First-principles data

With r2SCAN, we obtain for intermetallic SrAg₂Ga in #194 a mean Bader basin volume (Sr) of 21.4 Å³, a mean Bader basin volume (Ag) of 26.0 Å³ and a mean Bader basin volume (Ga) of 23.8 Å³.